rock-salt ScSb in Fm-3m / r2SCAN+rVV10 / calculated density 5.50 g/cc / formation energy with respect to competing phases -199 meV atom⁻¹ / energy of cohesion 4.64 eV/atom / total density of states (TDOS) at E_F 0.15 per eV per atom [experiment: cohesive energy = 774 kJ/mol (heats of formation)]
LaRh6Sb4 in P-6m2 / DFT-r2SCAN / calculated density 10.17 g/cc / formation energy with respect to competing phases -7 meV atom⁻¹ / energy of cohesion 4.91 eV/atom / total density of states (TDOS) at E_F 0.52 per eV per atom
InOBr in Pmmn, #59 / r2SCAN+rVV10 / calculated density 5.49 g/cc / formation energy with respect to competing phases -2 meV atom⁻¹ / energy of cohesion 3.84 eV/atom
Ga2Mo2C in P-3m1, #164 / DFT-r2SCAN / calculated density 8.00 g/cc / energy of cohesion 4.90 eV/atom / total density of states (TDOS) at E_F 0.74 per eV per atom
Mn11Sb8 in Pmn21 / DFT-r2SCAN / calculated density 6.86 g/cc / formation energy with respect to competing phases 177 meV atom⁻¹ / energy of cohesion 2.97 eV/atom / total density of states (TDOS) at E_F 0.44 per eV per atom
Ca6Cd2O in C2/m / r2SCAN+rVV10 / calculated density 3.23 g/cc / formation energy with respect to competing phases 47 meV atom⁻¹ / energy of cohesion 2.94 eV/atom / total density of states (TDOS) at E_F 0.63 per eV per atom
ReNa3N3 in P21/c, #14 / DFT-r2SCAN / calculated density 4.69 g/cc / formation energy with respect to competing phases -14 meV atom⁻¹ / energy of cohesion 4.06 eV/atom
SbSi31O64 in C2 / DFT-r2SCAN / calculated density 2.40 g/cc / formation energy with respect to competing phases 30 meV atom⁻¹ / energy of cohesion 6.37 eV/atom
IrCeSi3 in I4mm, #107 / DFT-r2SCAN / calculated density 7.84 g/cc / formation energy with respect to competing phases -59 meV atom⁻¹ / energy of cohesion 5.91 eV/atom / total density of states (TDOS) at E_F 0.33 per eV per atom
huanghoite (BaCeC2O6F) / r2SCAN+rVV10 / calculated density 4.97 g/cc / formation energy with respect to competing phases 0 meV atom⁻¹ / energy of cohesion 6.38 eV/atom [experiment: density = 4.51 g/cm³ (huanghoite, natural mineral, mixed rare earths)]
CdSiAsP in I212121, #24 / r2SCAN+D4 / calculated density 4.59 g/cc / formation energy with respect to competing phases 6 meV atom⁻¹
Ga3PdZr3 in C2/m, #12 / DFT-r2SCAN / calculated density 7.54 g/cc / formation energy with respect to competing phases 33 meV atom⁻¹ / energy of cohesion 4.97 eV/atom / total density of states (TDOS) at E_F 0.56 per eV per atom
Bi8Al15OsAs8 in C2, #5 / r2SCAN+rVV10 / calculated density 5.56 g/cc / formation energy with respect to competing phases 224 meV atom⁻¹ / energy of cohesion 3.57 eV/atom / total density of states (TDOS) at E_F 0.08 per eV per atom
Sr7Bi3O2 in I4/mmm / DFT-r2SCAN / calculated density 5.82 g/cc / formation energy with respect to competing phases 59 meV atom⁻¹ / energy of cohesion 3.78 eV/atom / total density of states (TDOS) at E_F 0.34 per eV per atom
Ge3P4 in P-43m / DFT-r2SCAN / calculated density 3.98 g/cc / formation energy with respect to competing phases 45 meV atom⁻¹ / energy of cohesion 3.57 eV/atom
Sn4GaPb11Te16 in Cm, #8 / HSEsol / calculated density 7.84 g/cc / formation energy with respect to competing phases 34 meV atom⁻¹
ordered In0.25Al0.75Sb in P-43m, #215 / r2SCAN+rVV10 / calculated density 4.66 g/cc / formation energy with respect to competing phases 6 meV atom⁻¹ / energy of cohesion 3.36 eV/atom
Sn3Ga3Ce2 in Pmmm, #47 / DFT-r2SCAN / calculated density 7.46 g/cc / formation energy with respect to competing phases 42 meV atom⁻¹ / energy of cohesion 3.81 eV/atom / total density of states (TDOS) at E_F 0.72 per eV per atom
CaPdIn in Pnma / DFT-r2SCAN / calculated density 6.39 g/cc / formation energy with respect to competing phases -26 meV atom⁻¹ / energy of cohesion 3.63 eV/atom / total density of states (TDOS) at E_F 0.44 per eV per atom
Dy3Au3As4 in I-43d / DFT-r2SCAN / calculated density 10.76 g/cc / formation energy with respect to competing phases 136 meV atom⁻¹
Pd3Hg in I4/mmm / DFT-r2SCAN / calculated density 13.39 g/cc / formation energy with respect to competing phases -17 meV atom⁻¹ / energy of cohesion 3.36 eV/atom / total density of states (TDOS) at E_F 0.56 per eV per atom
B2 ScRh in Pm-3m / r2SCAN+rVV10 / calculated density 7.50 g/cc / formation energy with respect to competing phases -137 meV atom⁻¹ / energy of cohesion 6.08 eV/atom / total density of states (TDOS) at E_F 0.27 per eV per atom
Ta2Ti2C3 in R-3m, #166 / DFT-r2SCAN / calculated density 9.98 g/cc / formation energy with respect to competing phases 6 meV atom⁻¹ / energy of cohesion 7.77 eV/atom / total density of states (TDOS) at E_F 0.19 per eV per atom
Zn2MgSe3 in Cc, #9 / r2SCAN+rVV10 / calculated density 4.60 g/cc / formation energy with respect to competing phases 20 meV atom⁻¹ / energy of cohesion 3.24 eV/atom